Calculations on Pt at the coincidence interface of Ru(0001) with O-terminated α-quartz SiO2(0001) (most stable site, one solute atom per 0.82 nm², matched at 13:4 surface cells, rotated by 13.9°, SiO2 strained by -0.9% and -0.9%) with DFT (r2SCAN) (remark: an idealized interface, with no sites tried inside the SiO2) yield a nearest Ru neighbor distance of the Pt solute of 2.60 angstrom, a nearest O neighbor distance of the Pt solute of 2.85 angstrom, a Bader partial charge of the Pt impurity atom of -0.36 e and a site volume of the Pt solute from Voronoi tessellation of 15.7 Å^3.